With HSE06, we obtain for monoclinic BiO₂PSr₅ (Cm) a calculated minimum direct band gap of 1.740 eV and a median photon energy of the optical transitions of 4.232 eV.

With DD-r2SCANH, we obtain for tetragonal AlB₄N₅ (I4̄) (-3% uniaxial strain along [001]) a calculated minimum direct band gap of 7.307 eV.

Calculations on BeCaTe2 (I-42d) with HSE06 yield a calculated minimum direct band gap of 2.474 eV.

Calculations on Ga4Al2As3Sb3 (P3m1) (-1.5% biaxial strain in the (0001) plane) with HSE06 yield a calculated minimum direct band gap of 0.464 eV.

Calculations on orthorhombic Cs₂Rb₂SeTe (Imma) with r²SCAN yield a calculated minimum direct band gap of 2.299 eV.

Calculations on ScSiS3 (P-31m) with DD-PBE0 yield a calculated minimum direct band gap of 2.118 eV.

With PBEsol+D3(BJ), we obtain for orthorhombic Se₂Si (Ibam) a calculated minimum direct band gap of 2.171 eV.

With optB88-vdW, we obtain for monoclinic PtSe₈Sn₂Zr (P2/m) (at 2 GPa) (remark: doubtful: the gap is so narrow that the bands may be crossed or inverted) a calculated minimum direct band gap of 0.398 eV.